Computed values

With r2SCAN, we obtain for Cu-for-Ti substitution at the Σ = 5 (210)[001] symmetric tilt GB in rock-salt-structured TiN (A = 0.80 nm² per solute) (remark: not checked against measurements; the solute relaxes over 1 Å off that site) a segregation energy from a substitutional site in bulk TiN (negative if bound) (most stable site) of -0.89 eV.